DFT results

r2SCAN gives the Sc4CoRu3(1 1 6) surface (I4/mmm, #139) a work function of 3.77 eV. r2SCAN gives the Zr5CSb3(21-30) surface (P6_3/mcm, #193) a work function of 4.12 eV.